{"formula": "TiTaBa2O6", "sg": "Fm-3m", "xc": "SevenNet-l3i5 (machine-learned potential)", "polycrystalline longitudinal sound velocity [km s⁻¹]": 5.864, "transverse wave speed cT in a polycrystalline solid [km s⁻¹]": 3.306, "elastic-constant Debye temperature TD [K]": 457.2}
{"formula": "Al6Cu5Rh", "sg": "Pmmm", "xc": "r²SCAN", "remark": "doubtful", "mean density of states in a window of roughly ±0.4 eV centred on EF [states/eV per atom]": 0.213}